Formula; Symmetry; System; Method; Net spin moment of the cell [μB]; Largest spin moment on one atom [μB]
monoclinic NbAlO₄; C2/m; Mn dopant on an Al site, 1 out of 6; r2SCAN+rVV10; 4; 3.376